When an extra Zn atom in amorphous Zn2SiO4 (charge 0, mean over cells' lowest sites) is calculated with DFT (r2SCAN) (remark: a learned potential made the glass; charge or spin leaves the guest in some cells), the Bader charge of Zn is 1.18 e and the net magnetic moment (spin) is 0.0 μ_B.

When a surface Zn atom (bonded to H and 3 O; level with the adsorbate-free surface's top heavy atom) beside reacted Si2H6 (split into H4Si2 (on O and Zn) and 2 × H (on Zn)) on bare (10-10) facet of hexagonal wurtzite ZnO (adsorbate coverage of 0.75 per nm²) is calculated with r2SCAN on r2SCAN+rVV10 geometries (remark: other products may be lower), the ground-state partial charge on Zn from Bader analysis is 1.19 e and the net Bader charge of the core-ionized zinc atom, core-hole charge included is 1.75 e.